Simulation summary

According to r2SCAN, ytterbium iron germanide (YbFe<sub>2</sub>Ge<sub>2</sub>) (space group No. 139) has an interband ε2 (3 eV) of 10 and an interband ε2 (5 eV) of 8.3.

According to r2SCAN, Y2PdPt3Ga4 (space group P-4m2) has an interband ε2 (3 eV) of 7.8 and an interband ε2 (5 eV) of 6.9.

At the r2SCAN level, rhenium technetium nitride (ReTc<sub>2</sub>N) (space group No. 187) shows an interband ε2 (3 eV) of 32 and an interband ε2 (5 eV) of 16.

According to r2SCAN, Zr2AgIn (space group I4/mmm) has an interband ε2 (0.5 eV) of 37, an interband ε2 (0.75 eV) of 35, an interband ε2 (1 eV) of 26, an interband ε2 (1.25 eV) of 18, an interband ε2 (1.5 eV) of 16 and an interband ε2 (2 eV) of 14.